- (11-20) hexagonal CaCuSb surface (P6₃/mmc, hexagonal), slab thickness = 6.6 Å: HSE03+SOC VBM depth below vacuum 4.45 eV
- CrBr2 (P42/mnm), (001) surface, 7.5 Å film: PBEsol+U VBM depth below vacuum 6.08 eV
- monoclinic ferrous niobate (FeNb₂O₆) (C2/m, monoclinic), (001) facet, slab thickness = 6.0 Å: HISS VBM depth below vacuum 5.94 eV
- CuF3, sheet: HISS VBM depth below vacuum 12.71 eV
- (11-20) rhombohedral HgInPSe surface (R3m, rhombohedral), slab thickness = 8.4 Å: r²SCAN VBM depth below vacuum 5.67 eV
- (11-20) trigonal RbGaPH surface (P3m1, trigonal), slab thickness = 5.9 Å: r2SCAN+D3(BJ) VBM depth below vacuum 3.69 eV
- monoclinic CaOBr (C2/m, monoclinic), free-standing 2D crystal, layer number N = 1: r²SCAN VBM depth below vacuum 7.80 eV
- CoC₄N₂H₄Cl₂, P replacing C (P(C)) in a sheet, 1-in-8 replacement: r²SCAN (remark: doubtful: the run may have ended in a false, metastable or unconverged electronic or spin state) VBM depth below vacuum 5.20 eV
- monoclinic TaMoReS₆ (Cm, monoclinic), free-standing 2D crystal, layer number N = 1: BEEF-vdW VBM depth below vacuum 5.86 eV
- (10-11) trigonal BaBi₂O₆ surface (P-31m, trigonal), slab thickness = 11.1 Å: r2SCAN+rVV10 VBM depth below vacuum 7.08 eV
- rhombohedral MgSnSi₂O₆ (R3, rhombohedral), free-standing 2D crystal, 3 ML: r2SCAN+D3(BJ) (remark: doubtful) VBM depth below vacuum 2.78 eV
- ZrSnS₄, free-standing 2D crystal: HSE12s VBM depth below vacuum 7.41 eV
- ZnTiO3 (Cmc21), (110) surface, 11.8 Å film: WC VBM depth below vacuum 6.84 eV
- (100) orthorhombic InGaSSe surface (Pmn2₁, orthorhombic), slab thickness = 7.7 Å: SCAN VBM depth below vacuum 5.97 eV
- (100) tetragonal Ga₃Al₂As₂Sb₃ surface (I-4m2, tetragonal), slab thickness = 8.4 Å: r²SCAN (remark: doubtful: the cells may differ in a second way, such as a distortion that only some of them made, so their differences needn't come from the stated change) VBM depth below vacuum 4.92 eV
- (001) orthorhombic RbBeF₃ surface (P2₁2₁2₁, orthorhombic), slab thickness = 6.3 Å: SCAN+rVV10 VBM depth below vacuum 7.67 eV